Simulation summary

Crystal  Symmetry  Functional  Remark  Result
Ca6SiBi2  P-62m  r²SCAN+rVV10  -  local magnetic moment on Si -0.06 Bohr magnetons
cubic MgMnRhPt  F-43m  r²SCAN  metallic, and in good metals electrons carry most of the heat  B/G 2.07; speed of longitudinal sound waves 4.87 km/s; sound velocity v_T (shear mode) 2.64 km/s; mean sound speed 2.95 km/s; θ_Debye 358 K; amorphous limit of the lattice thermal conductivity 0.94 W/m·K
triclinic C39H32CuIOP2  P1  r²SCAN+rVV10  -  energy above the convex hull 171 meV atom⁻¹; atomisation energy per atom 5.16 eV/atom; volumetric mass density 1.63 g/cm3; energy of formation including the spin-orbit interaction -0.019 eV/atom
monoclinic YRhF7  P2_1/c  r²SCAN  -  stiffness coefficient c44 59.5 GPa; stiffness coefficient c55 44.9 GPa; stiffness coefficient c66 40.2 GPa; stiffness coefficient c15 16.4 GPa; stiffness coefficient c25 -20.2 GPa; stiffness coefficient c35 -5.5 GPa